DFT results

NbCo$_{6}$Ge$_{6}$ (10$\bar{1}$1) surface (space group No. 191), 3.7 Å thick film by DFT-PBEsol => work function 4.72 eV